Compound & Space group & System & Method & Remark & Result \\
\hline
sapphire (Al2O3) & - & complex formed by a Cl-on-O substitution and an O vacancy (Cl_O–V_O) & PBE0 & - & association energy (energy cost of separating the pair) for (Cl_O-V_O)^{3+} formed from Cl_O^{+} + V_O^{2+} -0.35 eV; association energy (energy cost of separating the pair) for (Cl_O-V_O)^{2+} formed from Cl_O^{+} + V_O^{+} -0.21 eV; association energy (energy cost of separating the pair) for (Cl_O-V_O)^{+} formed from Cl_O^{+} + V_O^{0} 0.29 eV; association energy (energy cost of separating the pair) for (Cl_O-V_O)^{0} formed from Cl_O^{+} + V_O^{-} 1.56 eV \\
InVO4 & Cmcm & N on O's site, site 8g at 0.24 0.98 0.25 & r²SCAN with HSE06 band edges & - & number of unpaired electrons (q = +1) 2; number of unpaired electrons (q = 0) 1; number of unpaired electrons (q = -1) 0.00 \\
tetragonal MgHgCd2Se4 & I-42m & Cd-on-Hg antisite (Cd_Hg), in the growth that favours it most & r²SCAN+rVV10 with HSE06 band edges & - & formation energy (E_F = E_g/2) -0.08 eV \\
monoclinic Ag2HgSnTe2S2 & C2 & Gd-on-Hg substitution (Gd_Hg) & HSE06 hybrid DFT & 4f levels left out & (+/0) CTL above the VBM 0.65 eV; (+/0) CTL below the CBM 0.00 eV \\